When intermetallic Sr₂Ir₂Al in #15 is calculated with r²SCAN, the modulus of the aluminum nuclear quadrupole coupling e²Qq/h is 10.9 MHz and the highest NQR transition frequency for Al is 3.01 MHz.
When C₁₂H₁₆Br₂N₄NiO₄ in #14 is calculated with r²SCAN+rVV10, the modulus of the bromine nuclear quadrupole coupling e²Qq/h is 42.3 MHz and the highest NQR transition frequency for Br is 23.2 MHz.